Computed values

When monoclinic Pd₇Au₅ (C2/m) is calculated with r2SCAN+rVV10, the incompressibility is 183 GPa.